DFT results

- C10H11AuIN3 [P-1]: r2SCAN+rVV10 electron effective mass 4.50 m_e
- CaPtInSn [Cmc21]: r²SCAN (remark: metallic, and in good metals electrons carry most of the heat) bulk/shear modulus ratio 1.94, longitudinal wave velocity 3.87 km s⁻¹, transverse wave speed c_T 2.14 km s⁻¹, mean sound velocity v_m 2.38 km s⁻¹, θ_D 251 K, amorphous limit of the lattice thermal conductivity 0.57 W/m-K
- C18H24MgN2O10 [P-1]: r²SCAN electronic band gap at the r2SCAN level without SOC 3.44 eV
- YAu2Zn4 [P42/mnm]: r²SCAN plasma frequency ω_p 4.62 eV, rms electron group velocity at E_F 6.59 ×10⁵ m/s, product of electrical resistivity ρ and carrier mean free path λ 17.3 ×10⁻¹⁶ Ω m², plasma frequency along the direction where it is lowest 4.32 eV, ω_p,max 5.15 eV, ρλ product along the best axis 15.0 ×10⁻¹⁶ Ω m²
- ScRh2Ga3 [Cmcm]: r²SCAN number of 3d electrons per scandium atom in filled states 1.7, occupied Sc 3d band center relative to the Fermi level -2.09 eV, number of 4d electrons per rhodium atom in filled states 8.4, occupied Rh 4d band center relative to the Fermi level -2.96 eV, number of 4s electrons per gallium atom in filled states 1.1, occupied Ga 4s band center relative to the Fermi level -7.05 eV
- Ag3Au8Zn2 [Cmmm]: r²SCAN interband ε_2 averaged over 800–2500 nm 42
- Pd15AuBi4 [P4/mmm]: r²SCAN plasma frequency ω_p 2.39 eV, rms electron group velocity at E_F 3.52 ×10⁵ m/s, product of electrical resistivity ρ and carrier mean free path λ 33.6 ×10⁻¹⁶ Ω m², plasma frequency along the direction where it is lowest 1.85 eV, ω_p,max 2.61 eV, ρλ product along the best axis 28.0 ×10⁻¹⁶ Ω m²
- Y4AlSe3 [Pm-3m]: r²SCAN (remark: metallic, and in good metals electrons carry most of the heat) bulk/shear modulus ratio 1.62, longitudinal wave velocity 5.05 km s⁻¹, transverse wave speed c_T 2.94 km s⁻¹, mean sound velocity v_m 3.26 km s⁻¹, θ_D 333 K, amorphous limit of the lattice thermal conductivity 0.72 W/m-K